- orthorhombic BaRh2Ge4S6 (space group Pbca): HSE06 hybrid DFT theoretical E_g^dir 2.06 eV, theoretical E_g (with SOC) 2.06 eV
- tetragonal BiIn2Te4 (space group I4/m): HSE06 hybrid DFT theoretical E_g^dir 1.27 eV
- monoclinic Li2VO3 (space group C2/m): HSE06 hybrid DFT theoretical E_g^dir 3.07 eV
- triclinic LaBN2 (space group P-1): HSE06 hybrid DFT theoretical E_g^dir 3.42 eV
- CuPd(CN)4 (space group Cmcm): HSE06 hybrid DFT theoretical E_g^dir 4.01 eV, theoretical E_g (with SOC) 3.90 eV
- hexagonal SrCuP (space group P6_3/mmc): HSE06 hybrid DFT theoretical E_g^dir 1.22 eV, volumetric mass density 4.82 g/cm³, E_compound − E_competing phases -155 meV per atom
- orthorhombic calcium metaniobate (space group Pbcn): HSE06 hybrid DFT theoretical E_g^dir 5.42 eV
- tetragonal magnesium indium sulfide (space group P4_122): HSE06 hybrid DFT theoretical E_g^dir 2.24 eV, theoretical E_g (with SOC) 2.12 eV